DFT (LDA) gives KLi$_{2}$SbS$_{4}$ (space group I$\bar{4}$2m, No. 121) (strained +4.5% in shear between [110] and [001]) a computed band gap of 2.04 eV. r2SCAN+D3(BJ)-ATM predicts that Ba2CuO2F (space group R-3m) (+1% biaxial strain in the (0001) plane) has an energy difference ΔE with respect to the unstrained lattice of 0.840 meV atom⁻¹ and an average of the two in-plane principal stresses (tension taken as positive) of 0.620 GPa. hybrid DFT (HSE06) predicts that SrCa$_{2}$TeO$_{6}$ (space group R$\bar{3}$, No. 148) has a lowest q = 0 optical phonon frequency ν$_{opt}$ (minus sign if imaginary) of 142.8 cm-1. MS-B86bl predicts that AuZn$_{5}$ (space group P$\bar{6}$2m, No. 189) has a computed band gap of 0.00 eV. PET-MAD-S 1.6 (machine-learned potential) predicts that GeTe$_{2}$ (space group P4$_{1}$2$_{1}$2, No. 92) has a cell volume per atom of 34.6 Å3/atom. PET-OMat-S (machine-learned potential) gives SrMgAg$_{2}$Si$_{2}$ (space group P$\bar{3}$m1, No. 164) a bulk modulus of 59 GPa. DFT (LDA) predicts that KSrHgSb (space group F$\bar{4}$3m, No. 216) has an electron effective mass m* of 0.22 m0. TM gives V$_{3}$Mo$_{2}$ (space group R$\bar{3}$m, No. 166) (-2.25% uniaxial strain parallel to [0001]) (remark: doubtful: the cell isn't fully relaxed) an average DOS within approximately ±0.2 eV of the Fermi level of 1.039 states/eV per atom, an energy difference ΔE with respect to the unstrained lattice of 3.263 meV atom⁻¹ and a uniaxial tensile stress (negative in compression) of -2.231 GPa.